Simulation summary

* Cu1 In1 S4 Sn1 (No. 74): r2SCAN highest polar LO phonon frequency 353 cm⁻¹